| Compound | Symmetry | Case | Functional | Remark | Highest optical phonon frequency at Γ [cm-1] |
|---|---|---|---|---|---|
| orthorhombic AgCo2Zr2 | Immm | biaxially strained by -1.5% in the (001) plane | r2SCAN meta-GGA | without LO-TO splitting | 317 |